DFT results

Crystal; Functional; Energy referenced to the starting point [eV]
Si: silicon with 2 B, 1 F and 1 H added, and 1 Si removed, in charge state −1, structure 9a4e2a; DFT-r2SCAN; -0.29